Calculated properties

As for Si in plane 4 (site 2, with 4 Si as neighbours) at a contact of amorphous Ti0.50Si0.50 on Si, sample 11; r2SCAN; V$_{doped}$ − V$_{undoped}$: 1.95 Å³; residual energy after dopant removal: 0.00030 eV; magnitude of the irreversible volume change left after dopant removal: 0.12 Å³
O on Re(0001) exposed to 1000 L O$_{2}$ at 350 K; the mean of r2SCAN and BEEF-vdW (remark: a saddle wasn't confirmed); ΔE$_{ads}$ for the last O atoms to adsorb: -3.14 eV; average O adsorption energy: -3.32 eV
Si⁰→Si¹⁺→O hop of carbon at the (111)-oriented Si/SiO$_{2}$ interface (structural model A, entry no. 77, Si–Si = 2.44 Å, Si–O–Si = 151°) with -6.0% applied strain; PET-MAD (a learned potential); reaction energy of the hop: 2.44 eV; activation energy for migration: 2.61 eV
sample 10 of the contact of amorphous Ti$_{0.50}$Si$_{0.50}$ on silicon with Si replaced by In at plane 5, site 1 (4 Si neighbours); r2SCAN (VASP, relaxed, force limit: 0.01, spin orbit: False); energy of segregation from the bulk: -0.299 eV; electron barrier height shift: 0.926 eV; V$_{doped}$ − V$_{undoped}$: 5.60 Å³
Al for Ge in plane 5 (site 3, with 3 Ge and 1 Si as neighbours) at a contact of amorphous Ti0.50(Si,Ge)0.50 on Si0.5Ge0.5, sample 9; a tunnelling model on r2SCAN (VASP, relaxed); log₁₀ of the contact resistance-area product in Ω·cm²: -9.43
O$_{ads}$ on (111)-oriented Th; RPA (VASP); adsorption energy of oxygen at a coverage of 1/4 ML: -4.90 eV; O adsorption energy (θ = 1/4 → 1/2 ML): -5.00 eV; E$_{ads}$(O) from 1/2 to 1 ML: -5.00 eV
sample 14 of the contact of amorphous Ti$_{0.50}$Si$_{0.50}$ on silicon with Si replaced by B at plane 4, site 1 (4 Si neighbours); r2SCAN (VASP, relaxed); energy of segregation from the bulk: -0.732 eV; electron barrier height shift: 0.630 eV; V$_{doped}$ − V$_{undoped}$: -4.80 Å³
P impurity occupying Si site 3 in atomic plane 2 of an amorphous Ti$_{0.62}$(Si,Ge)0.38 contact to Si$_{0.5}$Ge$_{0.5}$ (sample 2, neighbouring atoms: 1 Ti, 2 Ge and 2 Si); a tunnelling model on HSE06 + spin-orbit coupling; log₁₀ of the contact resistance-area product in Ω·cm²: -8.96
Si hopping along O-Si⁴⁺-O in amorphous SiO2, model B (around 107: Si-O-Si 143° and 138°) at +8.0% strain; HSE06 (VASP, on relaxed structures, test path: True); reaction energy of the hop: -2.88 eV; activation energy for migration: 0 eV
B for Si in plane 3 (site 1, with 2 Ge and 2 Si as neighbours) at a contact of amorphous Ti0.50(Si,Ge)0.50 on Si0.5Ge0.5, sample 16; a tunnelling model on r2SCAN (our DFT code, unrelaxed); log₁₀ of the contact resistance-area product in Ω·cm²: -9.38
2-fold supercell of the (11-23) grain boundary in ruthenium containing a monovacancy at the compressed site; PET-MAD (a learned potential); average segregation energy per defect: 0.125 eV; grain boundary energy: 2.32 J/m2; excess volume ΔV/A: 0.489 Å
coincidence site lattice grain boundary in rhodium (Σ = 17, (530) boundary plane); LDA (CP2K, on a learned potential's structure); specific resistance γ$_{R}$: 0.3957 fΩ m²
S-doped Cu Σ19(331) grain boundary (small-volume substitutional site); PET-MAD (a learned potential, grain ang: 16, relaxed ang: 12); average segregation energy per defect: -0.237 eV; grain boundary energy: 0.636 J/m2; excess volume ΔV/A: 1.22 Å
elementary phosphorus jump along O–Si⁴⁺–O in the amorphous SiO$_{2}$ network (model A, around site 134, intertetrahedral Si–O–Si angles 171° and 138°); HSE06; formation energy with the atom's chemical potential taken in crystalline Si: 3.23 eV; reaction energy of the hop: -0.575 eV
S hopping along Ge(for Si³⁺)-Te(for O)-Si⁴⁺ at a Si(111)/SiO2 interface, model C (across 8: Si-O-Si 132°); PET-MAD (a learned potential); reaction energy of the hop: -1.45 eV; activation energy for migration: 0.457 eV
Σ5(210) boundary in Ir with co-segregated C (interstitial position 1) and Cl (open substitutional position); PET-MAD (a learned potential); average segregation energy per defect: -1.94 eV; excess volume ΔV/A: 3.25 Å
S hopping along Si⁴⁺-O-Si⁴⁺ in amorphous SiO2, model A (across 31: Si-O-Si 142°); PET-MAD (a learned potential); formation energy with the atom's chemical potential taken in crystalline Si: 1.87 eV; reaction energy of the hop: -0.0853 eV
O/V/Tc/V(110); PET-MAD (a learned potential); adsorption energy of oxygen at a coverage of 1/4 ML: -6.17 eV; O adsorption energy (θ = 1/4 → 1/2 ML): -5.66 eV; E$_{ads}$(O) from 1/2 to 1 ML: -4.78 eV; ν$_{⊥}$(O) at 1/4 ML: 523 cm⁻¹
P impurity occupying Si site 3 in atomic plane 1 of an amorphous Ni$_{0.50}$(Si,Ge)0.50 contact to Si$_{0.5}$Ge$_{0.5}$ (sample 3, neighbouring atoms: 3 Ni, 2 Ge and 1 Si); PET-MAD (a learned potential, unrelaxed); energy of segregation from the bulk: -0.485 eV
Σ9(221) grain boundary in Mo, second form, with its roomy atom taken out; PET-MAD (a learned potential); average segregation energy per defect: -2.79 eV; grain boundary energy: 2.02 J/m2; excess volume ΔV/A: 0.198 Å
substitutional Se on Si site 1 (2 Ti and 3 Si neighbors) in the film of the amorphous Ti$_{0.33}$Si$_{0.67}$/Si contact (sample 2); r2SCAN (VASP, relaxed); energy of segregation from the bulk: -1.96 eV; electron barrier height shift: 0.0271 eV; V$_{doped}$ − V$_{undoped}$: -3.07 Å³
Σ3 (110) twist grain boundary in Mo with C at interstitial site 1 and S at interstitial site 3; PET-MAD (a learned potential); average segregation energy per defect: -0.897 eV; excess volume ΔV/A: 0.708 Å
antimony replacing silicon at site 2 (surrounded by 1 Ge and 3 Si) in atomic layer 3 of sample 4 of an amorphous Ti$_{0.33}$(Si,Ge)0.67 contact on Si$_{0.5}$Ge$_{0.5}$; r2SCAN (VASP, relaxed); energy of segregation from the bulk: -0.477 eV; electron barrier height shift: -0.385 eV; V$_{doped}$ − V$_{undoped}$: 8.69 Å³
O adsorbed on monolayer Tc on Pt/Pd(111); the mean of r2SCAN and BEEF-vdW; adsorption energy of oxygen at a coverage of 1/4 ML: -3.83 eV; O adsorption energy (θ = 1/4 → 1/2 ML): -3.39 eV; E$_{ads}$(O) from 1/2 to 1 ML: -3.03 eV; work function change at 1/4 ML: -0.04 eV; ν$_{⊥}$(O) at 1/4 ML: 469 cm⁻¹; layer inversion energy for the two outermost layers under adsorbed oxygen: 0.92 eV per atom
substitutional Ga on Si site 11 (6 Ti, 1 Ge and 2 Si neighbors) in the amorphous Ti$_{0.50}$(Si,Ge)0.50 contact layer on Si$_{0.5}$Ge$_{0.5}$ (sample 4); a tunnelling model on r2SCAN (VASP, relaxed); log₁₀ of the contact resistance-area product in Ω·cm²: -9.03
Ga for Si in plane 3 (site 2, with 4 Si as neighbours) at a contact of amorphous Ti0.50Si0.50 on Si, sample 1; HSE06 + spin-orbit coupling; energy of segregation from the bulk: -0.735 eV; electron barrier height shift: 0.379 eV
sample 14 of the contact of amorphous Ti$_{0.50}$Si$_{0.50}$ on silicon with Si replaced by Sb at plane 5, site 1 (4 Si neighbours); r2SCAN; V$_{doped}$ − V$_{undoped}$: 9.07 Å³; residual energy after dopant removal: -0.00015 eV; magnitude of the irreversible volume change left after dopant removal: 0.16 Å³
Sn substituting for Si in atomic plane 4 of the interface between amorphous Ti$_{0.33}$(Si,Ge)0.67 and Si$_{0.5}$Ge$_{0.5}$ (site 2, 4 Si nearest neighbours, sample 3); HSE06 + spin-orbit coupling; energy of segregation from the bulk: 0.153 eV; electron barrier height shift: -0.0326 eV
insertion of SnH(CH$_{3}$) into the H$_{3}$Sn–Cl bond; ωB97M-V (Psi4); binding energy of the pre-reaction complex: 41.33 kJ mol⁻¹; barrier to insertion: -13.69 kJ mol⁻¹; reaction energy ΔE: -139.55 kJ mol⁻¹
substitutional aluminum impurity at the amorphous-Ti$_{0.50}$Si$_{0.50}$-on-Si contact (sample 7, atomic plane 2, Si site 3, first shell of 1 Ti and 4 Si); r2SCAN; V$_{doped}$ − V$_{undoped}$: 0.803 Å³; residual energy after dopant removal: 0.00078 eV; magnitude of the irreversible volume change left after dopant removal: 0.10 Å³
oxygen on +2%-strained Re_ML/Pt/Au(111); r2SCAN (VASP, free layers: 2, k points: 12, layers: 4); adsorption energy of oxygen at a coverage of 1/4 ML: -4.34 eV; O adsorption energy (θ = 1/4 → 1/2 ML): -4.45 eV; E$_{ads}$(O) from 1/2 to 1 ML: -2.19 eV; ν$_{⊥}$(O) at 1/4 ML: 387 cm⁻¹
2-fold supercell of a Σ19(116) grain boundary in copper with carbon interstitials at sites 1 and 3 and a third carbon atom replacing the host atom at the spacious site; PET-MAD (a learned potential, grain ang: 15, relaxed ang: 11); average segregation energy per defect: -0.575 eV; excess volume ΔV/A: 0.492 Å